Calculated properties

| formula | symmetry | system | method | remark | result |
|---|---|---|---|---|---|
| GeSi3 | P-4m2 | Nb on Ge's site, an ordered alloy | r2SCAN | may be far off, from a poor partition | niobium Bader net charge at a total defect charge of +1 0.87 e; niobium Bader net charge at a total defect charge of 0 0.86 e; niobium Bader net charge at a total defect charge of -1 0.84 e |
| tetragonal HfSiO4 | I41/amd, tetragonal | Nb-on-Hf substitution | r2SCAN | - | niobium Bader net charge at a total defect charge of +1 2.96 e; niobium Bader net charge at a total defect charge of 0 2.60 e; niobium Bader net charge at a total defect charge of -1 2.15 e |
| romarchite (SnO) | - | Nb-on-Sn substitution | r²SCAN+rVV10 | this charge state isn't settled | niobium Bader net charge at a total defect charge of +1 1.92 e |
| 4H-SiC | - | Nb-on-Si substitution, on the 2a site with 4 C neighbours at a mean 1.88 Å | r2SCAN | - | niobium Bader net charge at a total defect charge of +1 2.03 e; niobium Bader net charge at a total defect charge of 0 1.81 e; niobium Bader net charge at a total defect charge of -1 1.59 e |